Compound	Symmetry	Method	Result
Cs2Cu2NpSe4	C2/m	r²SCAN+rVV10	nearest neighbours (Cu–Se) 2.44 Å; nearest neighbours (Np–Se) 2.81 Å; nearest neighbours (Cs–Se) 3.52 Å
Tl(HF)2(AsF6)F2	P21/c	r²SCAN + spin-orbit coupling	valence spin splitting 0.00 meV; valence spin splitting coefficient α 0.00 eV Å; conduction spin splitting 0.00 meV; conduction spin splitting coefficient α 0.00 eV Å
K3Ni2PaO6	C2/m	r²SCAN+U	formation energy -2.17 eV/atom
O6 Sn1 V2	C2/m	r²SCAN	field gradient Vzz (Sn) 11.0 ×10²¹ V/m²; field gradient's asymmetry (Sn) 0.37; field gradient Vzz (V) -5.49 ×10²¹ V/m²; field gradient's asymmetry (V) 0.97; quadrupole coupling size (V) 6.91 MHz; highest NQR line (V) 1.33 MHz
Cs1 K1 O6 Rb2 Te2	P321	r²SCAN	mean Bader charge (Cs) 0.85 e; mean Bader charge (Rb) 0.87 e; mean Bader charge (K) 0.88 e; mean Bader charge (Te) 2.10 e; mean Bader charge (O) -1.28 e
Ca1 O5 Sn2	P1̄	r²SCAN	elastic constant (C24) 17.7 GPa; elastic constant (C25) 17.8 GPa; elastic constant (C26) 3.3 GPa; elastic constant (C34) -17.4 GPa; elastic constant (C35) -7.4 GPa; elastic constant (C36) 15.6 GPa
Na2PbRu3O8	R3m	HSE06	calculated band gap 1.22 eV
Mg2 Ni1 Pd2 Sc5	P4/mbm	r²SCAN	unscreened plasma energy of free electrons 2.69 eV; least unscreened plasma energy over polarisations 2.38 eV; lowest plasmon 11.80 eV; plasmonic quality −ε1/ε2 at 633 nm 0.35; sunlight absorbed by an opaque piece 40 %; daylight through a 10 nm film 30 %
Ag1 S3 Tl1	Pnma	r²SCAN+rVV10	mean Bader charge (Tl) 0.63 e; mean Bader charge (Ag) 0.34 e; mean Bader charge (S) -0.32 e
Au3Zn	I41/acd	r²SCAN	permittivity at 633 nm (ε1) -16; permittivity at 633 nm (ε2) 7.8
Mn3 Pd3 Pt2	Cmmm	r²SCAN	resistivity times mean free path along worst axis 16.0 ×10⁻¹⁶ Ω m²; spin polarisation of current 16 %
Ca4 Ga3 Si1	Pmm2	r²SCAN	permittivity at 633 nm (ε1) 6.6; permittivity at 633 nm (ε2) 17
As2 Ba1 Fe1 Rh1	I4̄m2	r²SCAN	net magnetic moment 0.00 μB/atom
Mg1 Ni3 Sn3	R3̄	r²SCAN	states at Fermi level with spin-orbit coupling 0.33 per eV per atom
ZrTi2Ir2In3	Amm2	r²SCAN	field gradient Vzz (Zr) 10.8 ×10²¹ V/m²; field gradient's asymmetry (Zr) 0.41; quadrupole coupling size (Zr) 45.9 MHz; highest NQR line (Zr) 13.4 MHz; field gradient Vzz (Ti) 5.18 ×10²¹ V/m²; field gradient's asymmetry (Ti) 0.41
Au3 Ca2 Sb1	Fmmm	r²SCAN	density 9.08 g/cm³